Calculated properties

crystal  space group  functional  result
Pd-Cu-Ag compound Pd₅Cu₄Ag  #123  DFT-r2SCAN  colour CIELAB (L*) 82; colour CIELAB (a*) 1; colour CIELAB (b*) 4; colour CIELAB (C*) 4
InORbSe  #26  r2SCAN+rVV10  electron mass (along a) 0.22 m_e; electron mass (along b) 0.35 m_e; electron mass (along c) 0.40 m_e